{"compound": "clean, flat face-centered cubic Cu(322) surface", "system": "primitive surface cell", "method": "PBEsol + Boltzmann transport", "remark": "the same calculation in r2SCAN missed its lab check", "non-specularity 1 − p of electron scattering (0 if specular)": 0.362, "Δρ·d per surface, thick-film limit, averaged over current directions [μΩ cm nm]": 4.22, "one surface's contribution to (ρ − ρ0)d in a thick film with current along [01-1] [μΩ cm nm]": 3.23, "one surface's contribution to (ρ − ρ0)d in a thick film with current along [4-3-3] [μΩ cm nm]": 5.20, "unrelaxed 1 − p, with p the Fuchs specularity parameter (0 for specular reflection)": 0.367, "dρ/d(1/t) per surface in the thick-film limit for specularity parameter p = 0 [μΩ cm nm]": 11.64}
{"compound": "InGaZnO4 (amorphous, low density, 5.24 g/cm³)", "system": "O atom (bonded to 3 In and 1 Zn; 3.10 Å from the defect) at an O vacancy holding one H (charge +1; as H on metal; the missing O was bonded to 1 In, 1 Ga and 1 Zn; nearest metals Ga at 1.5 Å, Zn at 2.4 Å, In at 3.3 Å, Zn at 3.4 Å and Zn at 3.4 Å)", "method": "LAK on r2SCAN geometries", "remark": "such values missed their lab check; a learned potential made the glass", "¹⁷O C_Q [MHz]": 4.65}